hybrid DFT (HSE06) predicts that interstitial hydrogen in amorphous indium hafnium zinc oxide (In:Hf:Zn = 3:1:2) (sample-averaged, E_F = CBM, ½H2 reference) (remark: a learned potential made the glass; not checked against measurements) has a formation energy of the most favorable site in the +1 charge state of -0.88 eV and an E_form at the most stable site (q = -1, hydride only for q = -1) of 0.39 eV. r2SCAN+rVV10 gives a shorted capacitor of tetragonal (P4mm) PbZr0.5Ti0.5O3 (001) between Ru(0001) electrodes (11 cation planes thick, ending in PbO, ordered alloy, hcp Ru strained to fit the film, single domain, planes counted from the interface that the polarization points away from) (remark: not checked against measurements; an interface reacted) a local cation–anion polar displacement normal to the interface at cation plane 1 of 0.93 angstrom, a local cation–anion polar displacement normal to the interface at cation plane 2 of 0.42 angstrom, a local cation–anion polar displacement normal to the interface at cation plane 3 of 0.53 angstrom, a local cation–anion polar displacement normal to the interface at cation plane 4 of 0.40 angstrom, a local cation–anion polar displacement normal to the interface at cation plane 5 of 0.54 angstrom and a local cation–anion polar displacement normal to the interface at cation plane 6 of 0.39 angstrom. rev-vdW-DF2 gives the reaction Ir(MeCp)(cod)* → Ir(cyclo[C(CH2)CHCHCHCH])(cod)* + H* on Ir(211) precovered with 7.7 O per nm² (1.82 nm² cell, cod: 1,5-cyclooctadiene) a stretched C-H bond length in the TS geometry (bond breaking) of 1.51 angstrom, a magnitude of the imaginary frequency at the transition state in the rigid-slab approximation of 901 1/cm, a q_Bader(ads) at the TS of 0.60 e and a ΔZPE‡ (forward) of -0.11 eV. PBEsol ΔSCF on r2SCAN+rVV10 geometries predicts that a Ti atom (in C9H21O3Ti; bonded to 3 O, and to 3 O of the surface) of the adsorbed product of the step O-H* + Ti(OiPr)4 → O-Ti(OiPr)3* + iPrOH on (001)-oriented monoclinic HfO2 after surface hydroxylation (7.6 × 10¹⁴ OH/cm² in bridging sites) (adsorbate coverage of 0.95 per nm²) (remark: its lab check passed, but had no case like this; its calibration, in a metal, may not carry over; the product may have lower forms; less sure for a transition metal in a compound) has a Ti 2p3/2 BE (vs. E_vac of the adsorbate-free surface, one-point calibration to experiment) of 462.19 eV.